DFT results

crystal, system, theory, remark, ⁶⁷Zn C_Q [MHz]
amorphous ternary oxide containing gallium and zinc in a mole ratio of 1 to 5, "Zn atom (bonded to 3 O and 1 H; to 4 O without the defect; 1.72 Å from the defect) at interstitial H (charge -1; as H on metal; nearest metals Zn at 1.6 Å, Zn at 1.7 Å, Zn at 3.1 Å, Zn at 3.5 Å and Ga at 3.5 Å)", HSE06 on r²SCAN geometries, such values missed their lab check; a learned potential made the glass; usually not the lowest form at this charge; includes a lasting rearrangement of the glass, 25.9